| formula | symmetry | functional | max. atomic moment [μB] | magnetisation μ_0M [T] | E(lowest non-FM order) − E(FM) [meV per magnetic atom] |
|---|---|---|---|---|---|
| titanium ruthenium oxide (Ti2RuO7) | P21/c | r2SCAN+rVV10 | 0.78 | 0.00 | -33 |
| lanthanum nickel tin sulfide (La2NiSnS6) | P21/c | r2SCAN+rVV10 | 1.37 | 0.00 | -27 |